Relaxed structures from a DFT study of these cases:
- a Si dangling bond (backed by three N) with added Cl near the interface of Si3N4 on the polar faces of Al0.25Ga0.75N
- a Si dangling bond (backed by three N) near the interface of Si3N4 on the polar faces of Al0.25Ga0.75N

They can include metastable forms and reference structures, such as a clean host or a free molecule. Learned potentials proposed many of the starting structures, and made any amorphous part.

A periodic cell (Al20ClGa55H20N146Si50), relaxed in r2SCAN:
292
Lattice="11.4786 0 0 -0.4415 11.4701 0 -0.3003 -0.2072 23.7841" pbc="T T T"
H 7.475 10.253 0.012
N 10.205 1.199 0.469
N 0.048 6.63 0.534
N 9.179 4.406 0.68
N 6.996 1.965 0.764
N 3.841 2.705 0.833
N 0.762 3.521 0.837
N 6.107 4.984 0.797
N 10.572 9.681 0.831
N 4.291 11.073 0.762
N 1.642 0.414 0.935
N 8.312 7.369 0.936
N 2.127 8.899 0.857
N 3.115 5.805 0.96
N 7.506 10.412 1.008
N 5.251 8.084 1.107
Ga 8.741 2.496 1.251
Ga 10.143 7.857 1.34
Al 9.271 10.967 1.347
Ga 6.554 0.25 1.399
Al 0.416 1.679 1.357
Ga 5.696 3.162 1.432
Ga 10.961 4.873 1.401
Al 4.78 6.344 1.444
Ga 1.808 7.05 1.382
Al 0.852 10.184 1.423
Ga 3.36 0.888 1.456
Ga 2.599 4.106 1.468
Ga 7.843 5.575 1.466
Ga 3.928 9.297 1.524
Ga 6.955 8.618 1.574
N 0.366 1.754 3.269
N 8.796 2.511 3.252
N 10.971 4.843 3.311
N 10.118 7.839 3.298
N 0.861 10.081 3.332
N 9.244 10.946 3.251
N 6.536 0.195 3.353
N 3.494 0.958 3.391
N 5.672 3.301 3.373
N 2.58 4.048 3.412
N 7.832 5.542 3.382
N 4.821 6.29 3.405
N 1.743 7.112 3.381
N 6.997 8.623 3.501
N 3.872 9.352 3.471
Ga 1.689 0.443 3.93
Ga 7.006 1.995 3.937
Al 3.053 5.824 3.93
Al 5.222 8.077 3.946
Ga 10.554 9.646 3.94
Ga 10.109 1.245 3.95
Ga 3.906 2.753 3.999
Ga 0.811 3.516 3.968
Ga 9.207 4.284 3.955
Al 6.088 5.048 3.983
Ga -0.021 6.607 3.995
Ga 8.348 7.342 3.992
Al 2.137 8.861 4.011
Ga 7.469 10.432 3.981
Ga 4.35 11.144 4.042
N 1.698 0.46 5.9
N 10.105 1.228 5.901
N 6.995 1.952 5.906
N 3.899 2.75 5.939
N 0.779 3.542 5.924
N 9.26 4.294 5.904
N 6.117 5.033 5.87
N 2.997 5.84 5.859
N -0.027 6.554 5.947
N 8.348 7.351 5.929
N 5.196 8.127 5.867
N 2.157 8.85 5.913
N 10.54 9.65 5.89
N 7.428 10.463 5.934
N 4.377 11.137 5.996
Al 6.553 0.212 6.54
Ga 8.767 2.497 6.516
Ga 5.676 3.256 6.536
Ga 2.574 4.052 6.526
Al 10.987 4.799 6.524
Ga 7.88 5.553 6.5
Ga 4.781 6.326 6.498
Al 1.723 7.092 6.496
Ga 10.12 7.87 6.537
Ga 6.974 8.638 6.484
Al 3.901 9.36 6.504
Ga 9.216 10.916 6.546
Ga 3.459 0.963 6.568
Ga 0.391 1.738 6.564
Ga 0.835 10.144 6.557
N 6.541 0.216 8.443
N 10.995 4.789 8.421
N 7.832 5.551 8.437
N 1.728 7.095 8.386
N 6.948 8.624 8.439
N 3.926 9.328 8.404
N 3.424 1.002 8.531
N 0.422 1.7 8.536
N 8.762 2.501 8.458
N 5.635 3.281 8.495
N 2.614 4.005 8.488
N 4.831 6.316 8.469
N 10.112 7.912 8.48
N 0.85 10.195 8.531
N 9.218 10.915 8.498
Ga 9.203 4.311 9.029
Al 6.109 5.034 9.042
Ga -0.036 6.602 9.026
Ga 8.316 7.361 9.007
Al 5.226 8.09 9.018
Ga 10.091 1.235 9.111
Ga 6.985 1.998 9.092
Al 3.902 2.756 9.1
Ga 0.845 3.518 9.133
Ga 3.027 5.816 9.082
Ga 2.16 8.857 9.105
Ga 7.432 10.403 9.075
Ga 4.311 11.131 9.056
Al 1.723 0.456 9.174
Ga 10.564 9.693 9.188
N 6.129 5.005 10.938
N -0.017 6.643 10.95
N 8.344 7.383 10.919
N 5.211 8.09 10.909
N 3.905 2.767 11.002
N 9.195 4.314 10.953
N 2.966 5.843 11.032
N 7.434 10.41 11.04
N 4.262 11.05 11
N 1.695 0.46 11.107
N 10.071 1.298 11.056
N 7.041 1.981 11.065
N 0.817 3.497 11.134
N 2.18 8.808 11.077
N 10.561 9.758 11.209
Ga 10.966 4.869 11.523
Ga 4.783 6.276 11.545
Ga 6.468 0.165 11.575
Al 8.787 2.58 11.576
Ga 5.674 3.236 11.622
Ga 7.861 5.623 11.573
Ga 10.098 7.903 11.594
Ga 6.983 8.598 11.554
Al 3.929 9.269 11.597
Ga 3.488 0.973 11.7
Al 0.352 1.71 11.656
Al 1.67 7.072 11.668
Ga 9.131 11.026 11.748
Ga 2.602 4.061 11.77
Ga 0.944 10.118 11.86
H 0.222 1.513 13.233
H 3.798 1.152 13.293
N 6.083 -0.006 13.403
N 8.937 2.95 13.384
N 4.998 6.114 13.446
N 6.974 8.287 13.444
N 10.787 5.206 13.45
N 8.068 5.775 13.492
N 1.389 7.155 13.541
N 9.987 7.823 13.489
N 2.943 4.276 13.646
N 4.052 8.696 13.55
N 5.567 3.151 13.712
N 9.009 0.005 13.798
N 1.568 9.837 13.81
H 6.538 3.395 13.941
H -0.024 4.539 13.867
Si 9.14 4.571 13.928
H 4.257 9.633 13.939
Si 8.39 7.418 13.994
Si 5.483 7.622 14.032
Si -0.219 6.846 14.105
Si 4.547 4.658 14.195
H 0.425 2.648 14.28
Si 2.376 8.349 14.302
H 9.306 10.977 14.348
Si 5.564 1.337 14.404
Si 6.943 11.193 14.468
Si 8.817 1.726 14.559
N 0.537 3.382 14.994
N 7.231 1.39 15.122
Si 2.158 3.895 15.101
Si 0.879 10.604 15.099
N 1.506 0.806 15.369
N 10.652 10.65 15.527
N 9.191 4.326 15.598
N 3.354 2.734 15.694
N 5.683 7.661 15.748
N 8.458 7.862 15.704
N 4.637 0.459 15.75
N 10.072 1.838 15.771
N 6.576 10.185 15.773
N 4.698 4.834 15.929
N -0.391 6.799 15.86
Si 10.603 3.459 16.017
N 2.795 8.05 15.995
Si -0.12 0.811 16.125
Si 3.007 1.174 16.129
H 9.037 5.122 16.202
N 1.935 5.254 16.224
Si 7.031 8.6 16.273
Si 9.797 7.588 16.738
Si 4.359 7.93 16.732
N 1.267 10.024 16.742
Si 5.25 10.867 16.749
Si 4.524 3.345 16.819
H 6.4 2.059 16.897
Si 3.427 5.39 17.028
Si 0.491 5.754 16.989
Si -0.381 10.202 17.144
Si 2.496 9.166 17.432
N 4.232 9.582 17.371
N 11.067 4.209 17.459
N 5.682 2.365 17.562
H 6.807 6.058 17.678
N 2.584 1.34 17.782
N 10.283 8.922 17.788
N -0.16 0.317 17.858
N 9.394 6.436 17.932
N 4.037 6.696 17.925
N 6.836 0.131 18.014
N 3.472 4.001 18.033
N 7.1 8.795 17.988
H 1.996 0.617 18.167
N 0.602 6.75 18.428
H 8.762 2.138 18.463
Si 7.922 5.998 18.637
Si 7.369 10.383 18.71
Si 2.66 2.728 18.774
Si 10.06 3.889 18.9
Si 5.913 1.29 18.989
N 9.636 2.21 18.981
N 8.355 4.438 19.193
Si 10.568 6.509 19.212
N 2.097 8.852 19.177
Si 10.359 0.692 19.278
N 8.966 10.68 19.373
Si 6.51 8.154 19.529
Si 10.099 9.294 19.487
Si 4.27 6.27 19.638
N 4.981 -0.075 19.828
N 1.298 3.023 19.82
Si 1.6 7.264 19.782
N 5.429 4.873 19.936
N 10.931 4.977 19.923
N 3.819 2.294 19.95
N 4.876 7.984 19.991
N 2.564 5.859 20.108
N 7.487 6.885 20.083
N 6.407 2.465 20.218
N 9.901 7.765 20.16
N 6.626 9.79 20.16
Si 7.105 4.041 20.276
N 2.134 0.315 20.36
N -0.045 9.891 20.444
Si 1.692 10.059 20.416
Si 1.124 4.653 20.463
Si 3.763 0.745 20.631
Si 4.9 3.366 20.583
Si 4.735 9.717 20.562
Si 1.122 1.598 20.908
N 10.982 0.937 21
H -0.403 10.704 20.963
Si 8.699 7.365 21.308
N 0.704 7.365 21.403
H 0.159 8.226 21.365
N 3.124 9.857 21.514
Si 7.359 10.116 21.706
N 8.357 0.299 22.018
N 7.342 4.309 22.03
N 8.246 8.772 22.14
N 0.778 4.829 22.175
N 9.542 6.028 22.206
N 4.069 0.93 22.31
N 4.531 3.607 22.252
N 5.506 10.032 22.287
H 7.566 0.81 22.435
Si 9.815 1.268 22.392
N 1.676 2.295 22.39
N 10.114 3.041 22.376
Cl 5.24 6.557 22.378
Si -0.156 6.243 22.506
Si 8.96 4.405 22.695
H 5.442 9.15 22.825
Si 3.94 10.822 22.817
Si 3.423 2.403 22.904
Si 0.381 3.355 22.903
Si 5.79 4.641 22.858
H 1.917 8.659 23.622
H 10.226 9.46 23.592
H 7.926 7.287 23.711
